r2SCAN gives the ZrPdGe (001) surface (Pnma, No. 62) a surface energy σ of 1.91 J m⁻².
r2SCAN predicts that the Sn5Te6 (10-1) surface (C2/m, No. 12) has a surface energy σ of 0.17 J m⁻².
Boltzmann equation in PET-MAD, on a structure that the potential relaxed and DFT didn't predicts that SrMgAsO4F (C2/c, No. 15) (temperature: 300) has an average phonon thermal conductivity at 300 K from Boltzmann transport with an ML potential of 2.90 W/(m K), a BTE-calculated κ_latt in the direction of easiest heat flow at 300 K (ML interatomic potential) of 3.29 W/(m K), a lowest directional lattice thermal conductivity at 300 K from the Boltzmann transport equation with a machine-learning interatomic potential of 2.60 W/(m K), a ratio of largest to smallest principal lattice thermal conductivity at 300 K from the phonon Boltzmann equation with a machine-learnt potential of 1.27, a directionally averaged lattice thermal conductivity κL of the isotopically pure crystal at 300 K from the phonon BTE with an ML potential of 2.92 W/(m K) and a phonon ⟨Γ/ω⟩ at 300 K (MLIP, BTE) of 2.90 %.
r2SCAN gives the AgMg2InSe4 (100) surface (Pmn21, No. 31) a surface energy σ of 0.42 J m⁻².
r2SCAN predicts that the Rb2TeF7 (31-2) surface (C2/c, No. 15) has a surface energy σ of 0.11 J m⁻².
HSE06 predicts that Cd2ZrO4 (C2/m, No. 12) has a calculated minimum direct band gap of 3.46 eV and a calculated E_gap with SO coupling of 3.40 eV.
r2SCAN predicts that MgMnTi2O6 (R3, No. 146) has a magnetic moment of 0.00 μB per atom.
r2SCAN predicts that Sc3Ga5O12 (Pm) (temperature: 300) has a c-axis lattice thermal conductivity at 300 K from the Boltzmann transport equation with r2SCAN of 10.64 W/(m K).